{"formula": "amorphous InGaZnO4 of low density (5.53 g/cm³)", "case": "In atom (neighbours O at 2.05, 2.09, 2.11, 2.15 and 2.49 Å; nearest metal Ga at 3.04 Å; 3.69 Å from the defect) at an O vacancy holding one H (charge 0; as H on metal; the missing O was bonded to 2 In and 1 Zn; nearest metals Zn at 1.9 Å, In at 2.2 Å, In at 2.2 Å, In at 3.2 Å and Zn at 3.2 Å)", "xc": "LAK on r²SCAN geometries", "remark": "a learned potential made the glass; it may ionize in a larger cell; this form is never the stable one in HSE06", "s-projected atomic spin population (PAW sphere) [electrons]": 0.002, "α minus β p-electron population in the atom's PAW sphere [electrons]": 0.001, "d spin density integrated over the atom's PAW sphere [electrons]": 0.000}
{"formula": "non-crystalline In-Ga oxide of metal composition In:Ga = 2:1", "case": "O atom (neighbours In at 2.06 Å (which has 5 O), In at 2.20 Å (6 O), In at 2.27 Å (6 O); 3.36 Å from the defect) at an O vacancy (charge +1; the missing O was bonded to 4 In; nearest metals In at 2.1 Å, In at 2.1 Å, In at 2.4 Å, In at 2.4 Å and Ga at 3.8 Å)", "xc": "LAK on r²SCAN geometries", "remark": "a learned potential made the glass; it may ionize in a larger cell", "s-projected atomic spin population (PAW sphere) [electrons]": 0.004, "α minus β p-electron population in the atom's PAW sphere [electrons]": 0.057}
{"formula": "a-In–Ga–Zn–O with cation ratio In:Ga:Zn = 1:3:2", "case": "Ga atom (neighbours O at 1.83, 1.86, 1.98 and 2.01 Å; nearest metal Ga at 2.77 Å; 1.79 Å from the defect) at an O vacancy (charge +1; the missing O was bonded to 1 In and 2 Ga; nearest metals Ga at 1.8 Å, Ga at 1.8 Å, In at 2.5 Å, Ga at 3.0 Å and Zn at 3.2 Å)", "xc": "LAK on r²SCAN geometries", "remark": "a learned potential made the glass; this form is never the stable one in HSE06", "s-projected atomic spin population (PAW sphere) [electrons]": 0.034, "α minus β p-electron population in the atom's PAW sphere [electrons]": 0.064, "d spin density integrated over the atom's PAW sphere [electrons]": 0.018}
{"formula": "a-In–Ga–Zn–O with cation ratio In:Ga:Zn = 1:2:1", "case": "Zn atom (neighbours O at 1.91, 1.93 and 1.94 Å; nearest metal Ga at 2.79 Å; 1.96 Å from the defect) at an O vacancy (charge +1; the missing O was bonded to 1 In, 2 Ga and 1 Zn; nearest metals Ga at 1.9 Å, Zn at 2.0 Å, In at 2.3 Å, Ga at 2.5 Å and Ga at 3.1 Å)", "xc": "r2SCAN", "remark": "a learned potential made the glass; this form is never the stable one in HSE06", "s-projected atomic spin population (PAW sphere) [electrons]": 0.017, "α minus β p-electron population in the atom's PAW sphere [electrons]": 0.035, "d spin density integrated over the atom's PAW sphere [electrons]": 0.018}
{"formula": "non-crystalline Ga-Zn oxide of metal composition Ga:Zn = 5:1", "case": "Ga atom (neighbours O at 1.81, 1.86, 1.87 and 1.89 Å; nearest metal Ga at 3.09 Å; 5.15 Å from the defect) at an O vacancy holding one H (charge 0; as H on metal; the missing O was bonded to 2 Ga and 1 Zn; nearest metals Ga at 1.6 Å, Ga at 1.8 Å, Zn at 2.2 Å, Ga at 2.9 Å and Ga at 3.1 Å)", "xc": "LAK on r²SCAN geometries", "remark": "a learned potential made the glass; it may ionize in a larger cell; this form is never the stable one in HSE06", "s-projected atomic spin population (PAW sphere) [electrons]": 0.008, "α minus β p-electron population in the atom's PAW sphere [electrons]": 0.003, "d spin density integrated over the atom's PAW sphere [electrons]": 0.001}
{"formula": "a-In–Ga–Zn–O with cation ratio In:Ga:Zn = 2:1:3", "case": "H atom (neighbours Zn at 1.75 Å (which has 3 O), In at 2.11 Å (5 O), Zn at 2.20 Å (4 O); nearest O at 2.74 and 2.93 Å) at an O vacancy holding one H (charge 0; as H on metal; the missing O was bonded to 1 In and 3 Zn; nearest metals Zn at 1.9 Å, Zn at 2.2 Å, In at 2.2 Å, Zn at 2.4 Å and Zn at 3.2 Å)", "xc": "HSE06 on r²SCAN geometries", "remark": "a learned potential made the glass; it may ionize in a larger cell; this form is never the stable one in HSE06", "s-projected atomic spin population (PAW sphere) [electrons]": 0.003}
{"formula": "a-In–Ga–Zn–O with cation ratio In:Ga:Zn = 2:1:2", "case": "In atom (neighbours O at 2.04, 2.21, 2.23, 2.30 and 2.35 Å; H at 1.93 Å; nearest metal Ga at 3.00 Å; 1.93 Å from the defect) at an O vacancy holding one H (charge 0; as H on metal; the missing O was bonded to 3 In and 1 Ga; nearest metals Ga at 1.8 Å, In at 2.4 Å, In at 2.5 Å, In at 2.6 Å and Ga at 3.4 Å)", "xc": "LAK on r²SCAN geometries", "remark": "a learned potential made the glass; it may ionize in a larger cell; this form is never the stable one in HSE06", "s-projected atomic spin population (PAW sphere) [electrons]": 0.003, "α minus β p-electron population in the atom's PAW sphere [electrons]": 0.006, "d spin density integrated over the atom's PAW sphere [electrons]": 0.002}
{"formula": "a-In–Ga–Zn–O with cation ratio In:Ga:Zn = 1:3:6", "case": "Ga atom (neighbours O at 1.89, 1.90, 1.92 and 1.92 Å; nearest metal Zn at 2.88 Å; 1.65 Å from the defect) at an O vacancy (charge +1; the missing O was bonded to 1 In, 2 Ga and 1 Zn; nearest metals Ga at 1.7 Å, Zn at 1.9 Å, In at 2.5 Å, Ga at 2.7 Å and Ga at 3.0 Å)", "xc": "LAK on r²SCAN geometries", "remark": "a learned potential made the glass; it may ionize in a larger cell; this form is never the stable one in HSE06", "s-projected atomic spin population (PAW sphere) [electrons]": 0.021, "α minus β p-electron population in the atom's PAW sphere [electrons]": 0.017, "d spin density integrated over the atom's PAW sphere [electrons]": 0.008}